crystal & space group & case & theory & remark & defect formation enthalpy ΔH$_{f}$ [eV] \\
\hline
Al$_{3}$GaO$_{6}$ & Cm, monoclinic & neutral vacant aluminum site (site 1 of 3), 30-atom cell, μ$_{i}$ = μ$_{i}$(pure element) & PBEsol & - & 12.8 \\
HfO$_{2}$ & Pca2$_{1}$, orthorhombic & neutral native oxygen interstitial, 24-atom supercell, Hf-rich conditions & BLYP & doubtful: it includes the strain energy of another functional's geometry & 8.1 \\
Al$_{2}$O$_{3}$ & R3m, rhombohedral & neutral vacant oxygen site (site 1 of 3), 35-atom supercell, O-rich conditions & r2SCAN & - & 6.3 \\
CaSeO4 & P6222 & neutral Ca vacancy, 36-atom cell, from the pure elements & MACE-MPA-0 (machine-learned potential) & - & 10.4 \\
In$_{6}$PAs$_{5}$ & P3m1, trigonal & neutral vacant indium site (site 1 of 6), 36-atom cell, μ$_{i}$ = μ$_{i}$(pure element) & PBE & - & 3.2 \\
Sr$_{2}$ZrRuO$_{6}$ & I4/m, tetragonal & neutral vacant oxygen site (6-fold site), 30-atom cell, μ$_{i}$ = μ$_{i}$(pure element) & PBEsol & - & 5.0 \\
TaNbC2 & Pmma & neutral Nb vacancy, 32-atom cell, from the pure elements & PBEsol & - & 5.3 \\
MgZn2S3 & P3m1 & neutral S interstitial, 24-atom cell, from the pure elements & PBEsol & - & 1.7 \\
TaTiSi$_{2}$ & Cmmm, orthorhombic & neutral vacant titanium site, 32-atom cell, μ$_{i}$ = μ$_{i}$(pure element) & SevenNet-l3i5 (machine-learned potential) & doubtful: it relaxed to a cell whose proportions differ from the given one's by over 8% & 2.0 \\
MgZnSn$_{2}$O$_{6}$ & R3, rhombohedral & neutral tin-on-zinc antisite defect, 40-atom cell, μ$_{i}$ = μ$_{i}$(pure element) & SevenNet-0 (machine-learned potential) & - & 1.7 \\
GeSe2 & P-3m1 & neutral Se vacancy, 27-atom cell, Se-rich & SevenNet-0 (machine-learned potential) & doubtful: it includes the strain energy of another functional's geometry & 0.2 \\
PtNiSi$_{2}$ & P4mm, tetragonal & neutral vacant silicon site (next to 2 Ni, 4 Pt and 4 Si), 32-atom cell, μ$_{i}$ = μ$_{i}$(pure element) & PBEsol & - & 0.7 \\
Hf$_{3}$ZrO$_{8}$ & Pmm2, orthorhombic & neutral vacant hafnium site (site 2 of 2), 24-atom cell, μ$_{i}$ = μ$_{i}$(pure element) & SevenNet-l3i5 (machine-learned potential) & - & 16.4 \\
W$_{4}$GeSi$_{7}$ & Amm2, orthorhombic & neutral germanium-on-tungsten antisite defect (next to 10 Si), 24-atom cell, μ$_{i}$ = μ$_{i}$(pure element) & PBE & - & 5.3 \\
K$_{2}$WCl$_{6}$ & Fm$\bar{3}$m, cubic & neutral native chlorine interstitial, 36-atom cell, μ$_{i}$ = μ$_{i}$(pure element) & MACE-MPA-0 (machine-learned potential) & - & 2.1 \\
Nb$_{4}$CP$_{3}$ & P3m1, trigonal & neutral vacant carbon site (site 2 of 2), 48-atom cell, μ$_{i}$ = μ$_{i}$(pure element) & r2SCAN & - & 2.0 \\
Ru$_{4}$Ge$_{3}$C & R3, rhombohedral & neutral vacant ruthenium site (site 1 of 2), 32-atom cell, μ$_{i}$ = μ$_{i}$(pure element) & PET-OMat-S (machine-learned potential) & - & 0.8 \\
ZrSnC2 & P3m1 & neutral Sn vacancy (site 3 of 4), 48-atom cell, from the pure elements & SevenNet-l3i5+D3(BJ) (machine-learned potential) & - & 4.0 \\
La$_{2}$Pd$_{2}$ZnSn & Pc, monoclinic & neutral palladium-on-tin antisite defect, 24-atom cell, μ$_{i}$ = μ$_{i}$(pure element) & vdW-DF-cx & doubtful: it includes the strain energy of another functional's geometry & 0.1 \\
TaMoSe$_{4}$ & P$\bar{6}$m2, hexagonal & neutral vacant selenium site (next to 3 Ta), 24-atom cell, μ$_{i}$ = μ$_{i}$(pure element) & r2SCAN+D3(BJ) & - & 3.0 \\
AlGa$_{2}$P$_{3}$ & I$\bar{4}$m2, tetragonal & neutral vacant aluminum site, 30-atom cell, μ$_{i}$ = μ$_{i}$(pure element) & SevenNet-0 (machine-learned potential) & - & 3.4 \\
Sn$_{3}$Si$_{3}$Ge$_{10}$ & Imm2, orthorhombic & neutral hydrogen interstitial defect, 32-atom cell, μ$_{i}$ = μ$_{i}$(pure element) & optB88-vdW & doubtful: it includes the strain energy of another functional's geometry & 1.1 \\
Ti$_{2}$CN & Pmmn, orthorhombic & neutral carbon-on-nitrogen antisite defect, 32-atom cell, μ$_{i}$ = μ$_{i}$(pure element) & PET-OMAD-S (machine-learned potential) & - & 2.1 \\
LaAsTe & Pnma, orthorhombic & neutral arsenic-on-tellurium antisite defect, 24-atom cell, μ$_{i}$ = μ$_{i}$(pure element) & PET-MAD-S 1.6 (machine-learned potential) & - & 1.4 \\
Cu2InGaS4 & I-4 & neutral In-on-Cu antisite (site 1 of 2), 32-atom cell, from the pure elements & MACE-MPA-0 (machine-learned potential) & - & 1.3 \\
Ba$_{2}$PtAuAs$_{2}$ & P$\bar{6}$m2, hexagonal & neutral gold-on-platinum antisite defect, 24-atom cell, μ$_{i}$ = μ$_{i}$(pure element) & PBEsol & - & 0.0 \\
WMoS$_{2}$Se$_{2}$ & P3m1, trigonal & neutral vacant molybdenum site, 24-atom cell, μ$_{i}$ = μ$_{i}$(pure element) & SevenNet-0+D3(BJ) (machine-learned potential) & - & 4.5 \\
WN & P63mc & neutral W vacancy, 36-atom cell, N-rich & PBE & - & 1.6 \\
ZrTiSi$_{4}$ & Amm2, orthorhombic & neutral titanium-on-zirconium antisite defect, 30-atom cell, μ$_{i}$ = μ$_{i}$(pure element) & PBEsol & doubtful: it includes the strain energy of another functional's geometry & 0.6 \\
Ge$_{9}$Si & Cm, monoclinic & neutral vacant germanium site (site 2 of 9), 30-atom supercell, Si-rich conditions & LDA & doubtful & 2.2 \\
MoCrC2 & P63/mmc & neutral C vacancy, 32-atom cell, from the pure elements & r2SCAN+rVV10 & doubtful: it includes the strain energy of another functional's geometry & 1.2 \\
LiPt6Pd & P4/mmm & neutral Li vacancy, 32-atom cell, from the pure elements & PET-OMAD-S (machine-learned potential) & - & 2.4 \\